First-principles data

- bare Co(0001), ordered monolayer of the amine C8H19N (R-NH2 → RNH2*, R = octyl), 3.81 molecules per nm², 1 per cell: BEEF-vdW on rev-vdW-DF2 geometries (remark: not checked against measurements; uncertain by about 0.2 μB) change in the ferromagnetic slab's spin moment on coating -0.2 μB per molecule